DFT results

r2SCAN+U run on NiPdIrO6 [#163] finished: electrons per atom (filled shells, O 2p) = 4.8, band centre from the valence band top (filled shells, O 2p) = -3.70 eV
r2SCAN+rVV10 run on Rb2AgMnS4 [#70] finished: electrons per atom (filled shells, Rb 4p) = 6.0, band centre from the valence band top (filled shells, Rb 4p) = -10.93 eV, electrons per atom (filled shells, Ag 4d) = 9.6, band centre from the valence band top (filled shells, Ag 4d) = -4.21 eV, electrons per atom (filled shells, Mn 3d) = 5.4, band centre from the valence band top (filled shells, Mn 3d) = -3.22 eV
r²SCAN run on Pd2PtAg5 [Pbam] finished: electrons per atom (filled shells, Pd 4d) = 9.5, band centre from the Fermi level (filled shells, Pd 4d) = -2.02 eV, electrons per atom (filled shells, Pt 5d) = 9.3, band centre from the Fermi level (filled shells, Pt 5d) = -2.24 eV, electrons per atom (filled shells, Ag 4d) = 9.8, band centre from the Fermi level (filled shells, Ag 4d) = -4.42 eV
r²SCAN run on Ti10Ge6C [#162] finished: electrons per atom (filled shells, C 2p) = 3.4, band centre from the Fermi level (filled shells, C 2p) = -3.35 eV
r²SCAN run on Zn2Ga [#62] finished: electrons per atom (filled shells, Zn 3d) = 10, band centre from the Fermi level (filled shells, Zn 3d) = -7.90 eV, electrons per atom (filled shells, Ga 4s) = 1.6, band centre from the Fermi level (filled shells, Ga 4s) = -6.45 eV, electrons per atom (filled shells, Ga 4p) = 3.0, band centre from the Fermi level (filled shells, Ga 4p) = -3.69 eV
r2SCAN+rVV10 run on Pb2CdUS6 [#146] finished: electrons per atom (filled shells, Pb 6s) = 1.9, band centre from the valence band top (filled shells, Pb 6s) = -6.33 eV, electrons per atom (filled shells, Pb 6p) = 1.4, electrons per atom (filled shells, Cd 4d) = 10, band centre from the valence band top (filled shells, Cd 4d) = -7.76 eV, electrons per atom (filled shells, U 6d) = 2.9
r2SCAN+rVV10 run on SrRuB [#129] finished: electrons per atom (filled shells, Ru 4d) = 7.5, band centre from the Fermi level (filled shells, Ru 4d) = -2.78 eV, electrons per atom (filled shells, B 2p) = 2.4, band centre from the Fermi level (filled shells, B 2p) = -3.49 eV
r²SCAN run on Hf3Fe8In [R3m] finished: electrons per atom (filled shells, Hf 5d) = 3.2, band centre from the Fermi level (filled shells, Hf 5d) = -2.33 eV, electrons per atom (filled shells, Fe 3d) = 6.8, band centre from the Fermi level (filled shells, Fe 3d) = -2.36 eV, electrons per atom (filled shells, In 5s) = 1.2, band centre from the Fermi level (filled shells, In 5s) = -6.62 eV